Relaxed structures from a DFT study of an O vacancy near the interface of amorphous La2O3 on amorphous HfO2

They can include metastable forms and reference structures, such as a clean host or a free molecule. Learned potentials proposed many of the starting structures, and made any amorphous part.

A periodic cell (Hf40La36O133), relaxed in r2SCAN:
209
Lattice="11 0 0 0 11 0 0 0 24.8596" pbc="T T T"
La 1.968 9.15 0.09
La 1.221 4.68 0.338
O 4.427 6.158 0.286
Hf 9.657 7.097 0.344
O 8.279 2.16 0.367
O 0.583 7.337 0.852
La 7.608 10.548 0.936
O 0.707 10.805 0.894
La 4.34 1.949 1.105
O 0.306 3.005 1.509
La 7.561 4.348 1.483
O 8.879 8.504 1.461
O 5.898 8.574 1.578
O 9.495 5.612 1.725
O 2.878 8.527 2.057
O 5.973 0.607 2.251
O 3.636 3.816 2.349
La 4 6.03 2.84
La 0.7 0.793 2.985
O 6.335 5.716 3.033
O 3.204 0.834 3.161
La 4.526 9.789 3.221
La 0.721 7.971 3.293
O 9.425 0.144 3.395
La 7.66 7.708 3.425
O 8.115 3.466 3.555
La 10.557 4.275 3.693
O 1.522 5.888 3.764
La 7.492 1.222 4.038
La 3.391 2.801 4.532
O 9.699 7.841 4.482
O 6.587 9.456 4.491
O 1.044 10.008 4.487
O 0.904 2.572 4.576
O 4.22 4.949 5.034
O 3.871 8.181 4.959
O 5.702 2.274 5.277
La 6.545 4.525 5.307
La 9.823 10.071 5.69
O 7.272 6.702 5.778
O 9.965 4.386 5.875
O 8.432 0.91 6.208
La 2.614 10.573 6.211
La 2.551 6.444 6.293
La 5.645 8.289 6.53
O 0.6 7.643 6.568
La 9.536 6.562 6.657
O 2.748 1.982 6.773
La 0.387 2.675 6.955
O 5.06 10.543 7.101
O 0.507 10.928 7.192
La 6.571 1.295 7.475
O 1.619 4.577 7.667
O 9.06 8.821 7.675
O 6.397 3.684 7.825
O 4.251 5.945 7.844
O 2.987 8.852 7.777
La 3.872 3.56 8.211
La 0.632 8.901 8.529
O 9.55 5.877 8.968
O 5.81 8.22 9.068
La 4.322 10.072 9.348
O 0.33 2.455 9.442
O 4.483 1.466 9.5
La 7.606 4.79 9.528
O 7.313 0.136 9.573
La 7.977 8.886 9.697
La 0.631 5.051 9.916
La 4.043 6.684 9.957
O 1.746 7.169 9.991
O 2.038 10.415 10.032
La 9.706 0.877 10.209
O 2.893 4.08 10.344
O 10.201 9.571 10.414
La 2.106 1.541 10.697
O 5.898 4.104 11.138
La 6.169 1.742 11.272
O 3.942 8.624 11.571
O 8.015 5.751 11.809
La 1.353 8.866 11.773
O 8.41 1.167 12.146
O 0.111 1.332 12.235
O 4.469 5.913 12.327
O 10.857 7.075 12.333
O 7.665 9.514 12.344
O 3.853 1.643 12.357
O 0.955 4.616 12.421
La 3.211 3.946 12.751
Hf 6.422 5.119 12.838
La 9.66 3.208 12.94
La 8.733 7.634 13.066
Hf 4.282 7.708 13.315
O 2.056 10.691 13.257
O 7.244 3.276 13.369
O 6.052 0.748 13.606
O 6.291 7.176 13.646
O 2.279 7.457 13.565
Hf 8.06 10.944 13.637
Hf 0.779 6.147 13.814
Hf 3.892 0.367 13.985
O 9.896 9.87 14.124
Hf 0.442 0.555 14.153
O 4.453 9.438 14.426
O 5.25 4.358 14.472
O 9.613 1.517 14.57
O 1.36 2.258 14.641
O 10.612 4.537 14.72
O 7.928 5.809 14.841
O 2.418 5.009 14.875
Hf 6.312 2.43 14.963
O 10.343 7.226 15.002
O 4.217 1.978 15.07
O 7.679 8.951 15.435
O 4.501 7.045 15.46
O 7.521 0.757 15.677
Hf 6.598 7.11 15.735
O 2.749 10.861 15.914
Hf 1.162 3.694 15.976
O 8.097 3.315 16.081
Hf 4.157 4.878 16.116
Hf 9.746 8.902 16.06
Hf 9.409 5.402 16.161
O 0.01 10.996 16.203
Hf 3.985 9.088 16.408
O 5.152 0.01 16.503
Hf 9.306 1.429 16.699
O 5.476 3.009 16.87
O 2.943 3.419 16.875
O 0.423 5.657 16.875
O 8.721 7.17 17.043
Hf 6.858 10.238 17.05
Hf 3.791 1.512 17.17
O 10.702 2.905 17.16
O 5.961 5.562 17.197
O 2.256 8.358 17.166
O 5.787 8.429 17.224
O 8.857 10.41 17.432
O 3.362 6.031 17.621
Hf 1.474 10.323 17.554
O 10.879 8.897 17.739
Hf 7.122 3.653 17.875
O 1.872 1.36 18.039
O 8.781 4.864 18.065
O 7.896 1.795 18.211
Hf 1.443 6.606 18.287
O 3.511 10.284 18.275
O 1.438 4.495 18.991
Hf 4.853 6.245 18.956
O 6.277 10.303 18.996
O 10.128 1.033 19.074
O 4.639 1.673 19.139
Hf 0.594 2.616 19.159
Hf 8.906 6.505 19.198
O 8.489 8.49 19.224
Hf 9.871 9.991 19.324
O 6.862 6.496 19.638
O 10.874 6.933 19.649
O 0.946 10.29 19.568
O 4.476 4.545 19.822
O 7.056 3.416 19.878
Hf 4.493 10.774 19.948
O 2.73 6.631 20.074
O 4.795 7.935 20.076
Hf 6.701 8.606 20.158
O 9.962 3.267 20.314
Hf 8.453 1.839 20.353
O 1.737 2.59 20.831
Hf 5.275 2.828 20.789
Hf 2.445 4.667 20.811
O 8.516 10.743 20.79
O 10.356 9.087 21.245
O 3.173 9.638 21.164
O 9.077 5.841 21.286
O 5.762 9.939 21.416
O 0.658 5.186 21.499
Hf 1.24 9.922 21.478
O 6.723 1.661 21.635
O 4.139 1.044 21.656
Hf 3.63 7.632 21.843
O 7.586 7.928 21.809
Hf 10.834 7.002 21.943
O 3.74 3.492 22.013
Hf 10.122 4.02 22.277
O 6.126 4.223 22.307
O 9.099 2.175 22.418
O 1.554 8.098 22.431
Hf 7.367 5.925 22.499
Hf 8.585 9.552 22.545
O 3.002 5.831 22.577
O 1.091 0.423 22.683
O 5.394 6.675 22.68
Hf 2.489 2.002 22.805
Hf 5.006 10.698 23.13
O 0.657 3.11 23.361
O 8.403 4.378 23.423
O 9.726 8.074 23.381
Hf 7.263 2.55 23.496
Hf 4.515 4.76 23.611
O 10.618 5.724 23.658
O 4.122 8.805 23.651
O 6.713 9.423 23.842
O 9.082 10.72 23.984
O 3.363 0.566 24.125
O 6.06 0.975 24.202
O 3.078 3.379 24.357
O 7.434 6.613 24.449
La 10.484 1.421 24.572
Hf 5.698 7.738 24.653
O 5.849 3.615 24.773

A periodic cell (Hf40La36O133, charge +1, net moment 1 μB), relaxed in r2SCAN:
209
Lattice="11 0 0 0 11 0 0 0 24.8596" pbc="T T T"
La 1.978 9.158 0.097
La 1.223 4.692 0.313
O 4.427 6.159 0.296
Hf 9.671 7.11 0.348
O 8.281 2.163 0.369
O 0.593 7.347 0.865
La 7.606 10.547 0.914
O 0.716 10.813 0.896
La 4.364 1.942 1.103
O 0.321 3.016 1.516
La 7.582 4.348 1.467
O 8.879 8.515 1.461
O 5.911 8.566 1.586
O 9.5 5.629 1.733
O 2.892 8.538 2.075
O 5.998 0.592 2.267
O 3.709 3.793 2.378
La 4.027 6.006 2.841
La 0.74 0.781 2.99
O 6.368 5.713 3.062
O 3.232 0.821 3.171
La 4.553 9.78 3.233
La 0.775 7.96 3.319
O 9.475 0.13 3.442
La 7.7 7.699 3.413
O 8.143 3.456 3.544
La 10.595 4.263 3.675
O 1.568 5.874 3.781
La 7.544 1.218 4.025
La 3.429 2.776 4.544
O 9.727 7.821 4.492
O 6.611 9.404 4.527
O 1.08 10.006 4.514
O 0.943 2.566 4.579
O 3.872 8.194 5.007
O 4.256 4.941 5.052
O 5.743 2.245 5.29
La 6.584 4.502 5.275
La 9.856 10.058 5.702
O 10.001 4.352 5.869
O 7.316 6.64 5.866
O 8.468 0.898 6.218
La 2.64 10.51 6.241
La 2.608 6.408 6.316
La 5.681 8.252 6.538
La 9.606 6.535 6.634
O 0.672 7.637 6.557
O 2.772 1.937 6.782
La 0.411 2.643 6.937
O 5.083 10.482 7.144
O 0.54 10.902 7.22
La 6.577 1.244 7.447
O 1.634 4.551 7.684
O 9.12 8.786 7.713
O 6.43 3.598 7.883
O 4.325 5.847 7.909
O 3.052 8.754 7.855
La 3.878 3.506 8.241
La 0.66 8.869 8.54
O 9.511 5.824 8.946
O 5.898 8.092 9.117
La 7.452 4.983 9.425
La 4.347 10.012 9.39
O 4.486 1.409 9.534
O 0.258 2.473 9.473
O 7.389 0.174 9.566
La 8.008 8.876 9.717
La 0.604 5.011 9.912
La 3.975 6.657 9.983
O 1.7 7.135 10.013
O 2.062 10.398 10.03
La 9.718 0.822 10.239
O 2.868 4.037 10.366
O 10.241 9.567 10.44
La 2.107 1.518 10.715
O 5.906 4.124 11.101
La 6.148 1.789 11.279
O 3.921 8.611 11.567
O 7.829 6.013 11.653
La 1.332 8.881 11.796
O 8.408 1.251 12.134
O 0.118 1.295 12.252
O 4.446 5.908 12.334
O 10.819 7.082 12.345
O 7.695 9.6 12.328
O 3.863 1.654 12.352
O 0.919 4.615 12.429
La 3.179 3.935 12.797
Hf 6.415 5.179 12.809
La 9.744 3.188 12.981
La 8.707 7.701 13.08
O 2.082 10.724 13.243
O 7.272 3.358 13.345
Hf 4.258 7.713 13.326
Hf 8.086 0.015 13.644
O 6.07 0.808 13.595
O 2.249 7.478 13.575
O 6.261 7.219 13.656
Hf 0.75 6.168 13.824
Hf 3.918 0.389 13.998
O 9.909 9.892 14.134
Hf 0.485 0.551 14.203
O 4.444 9.449 14.414
O 5.249 4.395 14.46
O 9.621 1.514 14.573
O 1.318 2.313 14.629
O 10.597 4.559 14.734
O 7.923 5.849 14.796
Hf 6.322 2.503 14.945
O 2.402 5.033 14.88
O 10.333 7.246 15.013
O 4.208 2.026 15.052
O 7.667 8.986 15.42
O 4.477 7.064 15.464
O 7.516 0.801 15.674
Hf 6.586 7.138 15.734
O 2.712 10.889 15.887
Hf 1.149 3.732 16.009
O 8.086 3.361 16.071
Hf 4.153 4.902 16.115
Hf 9.729 8.918 16.071
O 10.999 0.019 16.225
Hf 9.378 5.426 16.152
Hf 3.966 9.102 16.398
O 5.126 0.032 16.454
Hf 9.3 1.441 16.723
O 5.473 3.039 16.858
O 2.939 3.439 16.874
O 0.401 5.672 16.881
O 8.679 7.19 17.028
Hf 6.838 10.273 17.029
Hf 3.787 1.538 17.165
O 10.691 2.918 17.166
O 5.952 5.588 17.189
O 2.244 8.376 17.171
O 5.772 8.463 17.203
O 8.835 10.42 17.431
O 3.351 6.044 17.622
Hf 1.468 10.341 17.565
O 10.868 8.912 17.744
Hf 7.112 3.678 17.88
O 1.872 1.381 18.036
O 8.774 4.883 18.062
O 7.879 1.817 18.205
Hf 1.433 6.619 18.292
O 3.51 10.31 18.254
O 10.112 1.047 19.046
O 1.432 4.501 18.987
Hf 4.84 6.257 18.96
O 6.265 10.318 18.978
O 4.638 1.689 19.13
Hf 0.591 2.624 19.165
Hf 8.897 6.512 19.209
O 8.489 8.496 19.226
Hf 9.862 10.003 19.325
O 6.852 6.509 19.627
O 0.938 10.318 19.573
O 10.87 6.943 19.653
O 4.47 4.555 19.821
O 7.052 3.433 19.88
Hf 4.486 10.788 19.941
O 2.724 6.639 20.076
O 4.79 7.946 20.078
Hf 6.695 8.62 20.148
O 9.957 3.273 20.314
Hf 8.444 1.852 20.352
O 1.734 2.6 20.834
Hf 5.27 2.84 20.788
Hf 2.441 4.674 20.813
O 8.511 10.755 20.784
O 10.354 9.098 21.245
O 3.169 9.648 21.158
O 9.072 5.848 21.287
O 5.761 9.956 21.404
O 0.653 5.194 21.499
Hf 1.237 9.934 21.482
O 4.136 1.055 21.65
O 6.719 1.671 21.632
Hf 3.625 7.639 21.847
O 7.576 7.937 21.801
Hf 10.834 7.012 21.942
O 3.738 3.502 22.016
Hf 10.118 4.026 22.277
O 6.129 4.23 22.309
O 9.096 2.183 22.415
O 1.551 8.109 22.434
Hf 7.365 5.935 22.506
Hf 8.584 9.557 22.537
O 2.997 5.838 22.583
O 1.093 0.433 22.689
O 5.391 6.678 22.687
Hf 2.492 2.008 22.809
Hf 5.006 10.703 23.123
O 0.656 3.119 23.362
O 8.405 4.384 23.431
O 9.718 8.075 23.378
Hf 7.265 2.556 23.492
Hf 4.517 4.764 23.613
O 4.121 8.812 23.649
O 10.62 5.733 23.662
O 6.708 9.426 23.837
O 9.086 10.726 23.973
O 3.369 0.571 24.122
O 6.063 0.977 24.201
O 3.083 3.381 24.366
O 7.432 6.619 24.455
La 10.489 1.425 24.575
Hf 5.696 7.74 24.655
O 5.855 3.62 24.774

A periodic cell (Hf40La36O133, charge +2), relaxed in HSE06:
209
Lattice="11 0 0 0 11 0 0 0 24.8596" pbc="T T T"
La 2 9.277 0.089
Hf 9.667 7.191 0.243
O 4.449 6.205 0.303
O 8.263 2.217 0.358
La 1.176 4.792 0.387
O 0.561 7.521 0.779
La 7.576 10.617 0.858
O 0.851 10.987 0.946
La 4.538 2.01 0.97
La 7.664 4.362 1.405
O 8.904 8.63 1.37
O 0.213 3.083 1.493
O 5.978 8.617 1.528
O 9.453 5.778 1.698
O 2.832 8.673 2.091
O 5.959 0.579 2.35
O 4.051 3.557 2.551
La 4.023 5.812 2.796
O 1.555 5.615 2.941
La 0.775 0.608 3.13
O 6.424 5.753 3.076
La 7.827 7.673 3.176
La 0.765 7.795 3.195
La 4.636 9.63 3.292
O 9.478 0.155 3.444
O 8.162 3.463 3.498
La 10.65 4.142 3.613
O 3.205 0.393 4.025
La 7.607 1.266 4.045
O 1.049 2.502 4.532
O 9.707 7.528 4.484
O 0.886 9.741 4.492
O 6.693 9.074 4.602
La 3.53 2.626 4.684
O 4.206 4.983 5.045
La 6.569 4.554 5.134
O 3.867 8.162 5.088
O 5.879 2.37 5.5
La 9.793 9.863 5.696
O 10.159 4.191 5.843
La 2.636 10.342 6.123
O 8.431 0.716 6.167
La 2.784 6.321 6.593
O 0.777 7.351 6.634
La 5.733 8.141 6.573
O 7.248 6.094 6.704
La 9.679 6.287 6.715
O 2.79 1.797 6.814
La 0.476 2.516 6.932
O 0.516 10.743 7.113
O 5.086 10.3 7.169
La 6.617 1.055 7.482
O 9.222 8.573 7.72
O 1.714 4.41 7.761
O 3.212 8.322 7.96
O 4.549 5.454 8.154
La 3.847 3.25 8.418
La 0.699 8.77 8.498
O 6.539 3.02 8.751
O 9.43 5.448 8.939
La 7.113 5.191 9.141
O 5.965 7.902 9.148
La 4.357 9.856 9.412
O 0.151 2.352 9.486
O 7.483 10.979 9.475
O 4.384 1.188 9.633
La 8.057 8.722 9.72
La 0.571 4.863 9.891
La 3.911 6.577 10.045
O 1.634 7.001 10.031
O 2.075 10.259 9.95
La 9.691 0.676 10.248
O 2.765 3.786 10.443
O 10.297 9.47 10.376
La 2.071 1.339 10.825
La 6.09 1.935 11.124
O 5.793 4.218 11.124
O 7.696 6.198 11.542
O 3.876 8.557 11.54
La 1.301 8.822 11.764
O 8.363 1.413 12.011
O 0.051 1.201 12.257
O 3.867 1.69 12.341
O 7.806 9.699 12.269
O 0.851 4.632 12.421
O 4.348 5.923 12.362
O 10.75 7.121 12.376
Hf 6.392 5.253 12.747
La 3.139 3.91 12.821
La 9.815 3.187 12.996
La 8.657 7.758 13.105
O 2.098 10.788 13.154
O 7.319 3.483 13.315
Hf 4.199 7.719 13.335
O 6.093 0.899 13.539
Hf 8.086 0.15 13.559
O 6.211 7.269 13.646
O 2.184 7.526 13.585
Hf 0.705 6.196 13.823
Hf 3.947 0.431 13.973
Hf 0.495 0.531 14.208
O 9.9 9.933 14.152
O 5.244 4.444 14.435
O 4.41 9.475 14.38
O 9.603 1.53 14.528
O 1.237 2.366 14.558
O 10.559 4.598 14.732
O 7.904 5.942 14.813
Hf 6.326 2.601 14.888
O 2.369 5.058 14.859
O 4.189 2.081 15.012
O 10.306 7.281 15.027
O 7.643 8.999 15.427
O 4.427 7.092 15.45
O 7.499 0.843 15.631
Hf 6.53 7.181 15.718
O 2.643 10.927 15.823
O 8.059 3.391 16.044
Hf 1.115 3.76 15.985
Hf 4.126 4.937 16.089
Hf 9.368 5.507 16.145
Hf 9.701 8.972 16.073
O 10.967 0.09 16.229
O 5.08 0.067 16.371
Hf 3.919 9.154 16.367
Hf 9.27 1.485 16.699
O 5.453 3.09 16.816
O 2.913 3.474 16.836
O 0.4 5.694 16.867
Hf 6.804 10.321 16.966
Hf 3.779 1.59 17.128
O 8.704 7.252 17.061
O 10.673 2.953 17.157
O 5.92 5.632 17.177
O 2.22 8.427 17.187
O 5.721 8.518 17.159
O 8.793 10.471 17.412
O 3.338 6.069 17.611
Hf 1.445 10.409 17.555
O 10.846 9.004 17.741
Hf 7.093 3.72 17.847
O 1.863 1.444 18.01
O 8.739 4.936 18.035
O 7.866 1.872 18.186
O 3.494 10.396 18.195
Hf 1.432 6.642 18.279
Hf 4.823 6.295 18.947
O 6.232 10.353 18.925
O 10.084 1.113 19.032
O 1.425 4.541 18.988
O 4.631 1.746 19.098
Hf 0.579 2.669 19.154
Hf 8.882 6.571 19.179
O 8.485 8.554 19.238
Hf 9.845 10.07 19.306
O 6.839 6.569 19.607
O 10.861 6.99 19.634
O 0.92 10.418 19.562
O 7.024 3.48 19.85
O 4.447 4.603 19.827
Hf 4.468 10.849 19.897
O 2.712 6.682 20.058
O 4.777 7.982 20.061
Hf 6.677 8.675 20.116
Hf 8.436 1.919 20.319
O 9.954 3.325 20.314
O 1.72 2.655 20.84
Hf 5.253 2.89 20.77
Hf 2.434 4.718 20.805
O 8.496 10.831 20.768
O 3.155 9.701 21.107
O 10.355 9.18 21.214
O 9.069 5.909 21.273
O 5.74 10.02 21.355
O 0.649 5.246 21.496
Hf 1.232 10.009 21.462
O 4.127 1.11 21.615
O 6.711 1.737 21.617
Hf 3.603 7.705 21.81
O 7.551 8.012 21.782
Hf 10.834 7.069 21.886
O 3.729 3.548 22.032
Hf 10.132 4.078 22.278
O 6.125 4.287 22.297
O 9.09 2.247 22.405
O 1.545 8.179 22.395
Hf 7.361 6.002 22.47
Hf 8.579 9.634 22.503
O 3.005 5.898 22.553
O 1.122 0.468 22.725
O 5.382 6.737 22.68
Hf 2.466 2.083 22.824
Hf 5.011 10.769 23.072
O 9.697 8.123 23.291
Hf 7.287 2.631 23.436
O 0.65 3.154 23.378
O 8.403 4.451 23.42
Hf 4.5 4.839 23.588
O 4.115 8.888 23.619
O 10.622 5.798 23.655
O 6.697 9.508 23.8
O 9.113 10.762 23.97
O 3.418 0.664 24.108
O 6.093 1.034 24.17
O 3.085 3.485 24.419
O 7.435 6.695 24.414
La 10.504 1.482 24.621
Hf 5.692 7.799 24.604
O 5.873 3.682 24.756

A periodic cell (Hf40La36O133, charge +1, net moment 1 μB), relaxed in HSE06:
209
Lattice="11 0 0 0 11 0 0 0 24.8596" pbc="T T T"
La 1.979 9.245 0.088
O 4.456 6.175 0.318
Hf 9.651 7.146 0.264
O 8.263 2.208 0.378
La 1.197 4.772 0.422
O 0.547 7.482 0.803
La 7.582 10.576 0.87
O 0.833 10.961 0.922
La 4.528 1.986 0.975
O 8.878 8.581 1.378
O 0.252 3.054 1.499
La 7.608 4.338 1.495
O 5.971 8.571 1.546
O 9.43 5.719 1.703
O 2.826 8.672 2.074
O 5.941 0.542 2.3
O 4.033 3.574 2.517
La 4.059 5.811 2.875
O 1.56 5.614 2.993
La 0.779 0.611 3.107
O 6.426 5.714 3.176
La 7.8 7.646 3.222
La 0.781 7.8 3.22
La 4.626 9.623 3.289
O 9.494 0.127 3.415
O 8.179 3.436 3.542
La 10.632 4.133 3.63
O 3.192 0.388 3.971
La 7.592 1.235 4.006
O 1.027 2.489 4.529
O 9.717 7.577 4.465
O 0.906 9.76 4.484
O 6.673 9.088 4.589
La 3.526 2.611 4.653
O 3.864 8.095 5.038
O 4.217 4.913 5.103
O 5.844 2.236 5.324
La 6.556 4.463 5.35
La 9.807 9.909 5.682
O 10.175 4.26 5.848
O 8.402 0.738 6.14
La 2.631 10.358 6.12
La 2.739 6.376 6.559
O 0.757 7.487 6.599
La 5.725 8.145 6.595
O 7.275 6.211 6.693
La 9.694 6.375 6.68
O 2.824 1.855 6.816
La 0.517 2.558 6.932
O 5.096 10.349 7.143
O 0.539 10.798 7.093
La 6.586 1.142 7.441
O 1.695 4.484 7.746
O 9.211 8.689 7.717
O 6.376 3.425 7.948
O 3.17 8.463 7.913
O 4.437 5.671 8.086
La 3.879 3.383 8.381
La 0.678 8.844 8.51
O 9.498 5.655 8.909
La 7.25 5.173 9.141
O 5.954 8.036 9.145
O 0.3 2.342 9.403
La 4.371 9.94 9.377
O 7.455 0.13 9.52
O 4.516 1.304 9.582
La 8.058 8.859 9.711
La 0.54 4.895 9.9
La 3.901 6.661 10.023
O 1.624 7.068 10.027
O 2.101 10.307 9.961
La 9.693 0.849 10.244
O 2.772 3.855 10.444
O 10.277 9.594 10.385
La 2.087 1.403 10.761
O 5.815 4.162 11.003
La 6.151 1.858 11.251
O 7.688 6.147 11.562
O 3.889 8.596 11.56
La 1.296 8.851 11.763
O 8.377 1.276 12.128
O 0.084 1.328 12.244
O 4.352 5.91 12.322
O 7.71 9.609 12.316
O 3.85 1.676 12.353
O 0.85 4.653 12.426
O 10.752 7.14 12.372
Hf 6.34 5.199 12.677
La 3.1 3.912 12.799
La 9.7 3.214 12.983
La 8.636 7.697 13.094
O 2.056 10.763 13.186
O 7.228 3.416 13.273
Hf 4.207 7.714 13.327
Hf 8.064 0.036 13.625
O 6.055 0.849 13.567
O 6.202 7.21 13.648
O 2.198 7.508 13.562
Hf 0.708 6.193 13.81
Hf 3.904 0.408 13.977
O 9.885 9.918 14.14
Hf 0.458 0.571 14.179
O 5.22 4.418 14.427
O 4.405 9.461 14.395
O 9.595 1.528 14.554
O 1.291 2.339 14.6
O 10.568 4.59 14.736
O 7.919 5.919 14.834
Hf 6.297 2.554 14.903
O 2.367 5.055 14.866
O 4.194 2.037 15.041
O 10.314 7.271 15.031
O 7.647 8.987 15.422
O 4.429 7.081 15.455
O 7.487 0.814 15.652
Hf 6.53 7.152 15.713
O 2.68 10.908 15.863
O 8.049 3.358 16.034
Hf 1.12 3.75 15.987
Hf 4.124 4.924 16.085
Hf 9.714 8.958 16.07
O 10.979 0.065 16.212
Hf 9.39 5.509 16.152
O 5.097 0.041 16.429
Hf 3.932 9.138 16.386
Hf 9.275 1.471 16.691
O 5.453 3.071 16.827
O 2.917 3.462 16.843
O 0.407 5.688 16.883
Hf 6.816 10.29 16.994
Hf 3.778 1.568 17.142
O 8.723 7.25 17.071
O 10.678 2.936 17.164
O 5.926 5.614 17.175
O 2.226 8.41 17.192
O 5.738 8.486 17.173
O 8.808 10.459 17.419
O 3.346 6.058 17.618
Hf 1.45 10.391 17.557
O 10.852 8.991 17.743
Hf 7.102 3.7 17.843
O 1.863 1.424 18.025
O 8.741 4.926 18.032
O 7.885 1.861 18.195
O 3.49 10.365 18.229
Hf 1.442 6.632 18.291
O 6.242 10.333 18.948
O 1.431 4.528 18.996
Hf 4.832 6.278 18.95
O 10.098 1.093 19.062
O 4.635 1.727 19.112
Hf 0.58 2.657 19.161
Hf 8.891 6.558 19.185
O 8.487 8.539 19.249
Hf 9.852 10.053 19.317
O 6.846 6.552 19.614
O 10.867 6.981 19.641
O 0.927 10.383 19.569
O 7.027 3.466 19.849
O 4.452 4.589 19.834
Hf 4.475 10.833 19.914
O 2.717 6.667 20.068
O 4.782 7.962 20.07
Hf 6.682 8.655 20.133
Hf 8.443 1.905 20.332
O 9.956 3.317 20.321
O 1.721 2.641 20.846
Hf 5.262 2.876 20.78
Hf 2.438 4.703 20.814
O 8.501 10.812 20.78
O 3.163 9.686 21.129
O 10.356 9.161 21.23
O 9.074 5.901 21.277
O 5.745 9.998 21.372
O 0.653 5.232 21.499
Hf 1.237 9.988 21.47
O 4.137 1.093 21.627
O 6.725 1.73 21.624
Hf 3.609 7.684 21.822
O 7.556 7.993 21.795
Hf 10.834 7.051 21.906
O 3.732 3.53 22.034
Hf 10.142 4.061 22.289
O 6.123 4.271 22.305
O 9.102 2.228 22.419
O 1.548 8.159 22.404
Hf 7.362 5.981 22.475
Hf 8.585 9.613 22.516
O 3.007 5.879 22.564
O 1.121 0.456 22.718
O 5.381 6.719 22.684
Hf 2.468 2.067 22.829
Hf 5.01 10.745 23.088
O 9.701 8.103 23.315
O 0.658 3.139 23.386
O 8.408 4.436 23.408
Hf 7.294 2.618 23.459
Hf 4.503 4.817 23.602
O 4.112 8.862 23.633
O 10.631 5.776 23.663
O 6.694 9.482 23.815
O 9.108 10.75 23.977
O 3.413 0.643 24.111
O 6.094 1.016 24.169
O 3.088 3.462 24.415
O 7.429 6.67 24.416
La 10.499 1.475 24.627
Hf 5.688 7.771 24.619
O 5.876 3.659 24.763
